Calculated properties

According to r2SCAN, Zn₂EuSi₂O₇ (space group Cmcm) has a Si 3p orbital occupancy per atom of 0.9, an occupied Si 3p band center relative to the Fermi level of -8.41 eV, an O 2p orbital occupancy per atom of 5.2 and an occupied O 2p band center relative to the Fermi level of -6.92 eV.